Simulation summary

Within GFN1-xTB (tight binding), GeSi₇ (Cm) (under 1.5 GPa pressure) (remark: without LO-TO splitting) is found to have a top zone-centre optical mode of 456 cm⁻¹.
Al2Cu (P-3m1) (+4.5% biaxial strain in the (11-20) plane) was studied in DFT (PBE) (remark: without LO-TO splitting), where its top zone-centre optical mode equals 288 cm⁻¹.
Within DFT (PBEsol), L10 NiFe (P4/mmm) (-4.5% equibiaxial strain in (001)) (remark: without LO-TO splitting) is found to have a top zone-centre optical mode of 309 cm⁻¹.
Within DFT (PBEsol), InGaAlSb₃ (P3m1) (remark: without LO-TO splitting) is found to have a top zone-centre optical mode of 312 cm⁻¹.
Within PET-OMat-S (machine-learned potential), Cs5Sr2Bi3 (I4/mmm) (remark: without LO-TO splitting) is found to have a top zone-centre optical mode of 101 cm⁻¹.
PtNiAl₂ (P4/mmm) (applied [010]–[001] shear of +2.25%) was studied in CHGNet 0.3.0 (machine-learned potential) (remark: without LO-TO splitting), where its top zone-centre optical mode equals 331 cm⁻¹.
zinc silicon nitride (R3m) was studied in DFT (PBEsol) (remark: without LO-TO splitting), where its top zone-centre optical mode equals 999 cm⁻¹.
Cu₃Bi (Fm3̄m) was studied in PET-OMat-S (machine-learned potential) (remark: without LO-TO splitting), where its top zone-centre optical mode equals 126 cm⁻¹.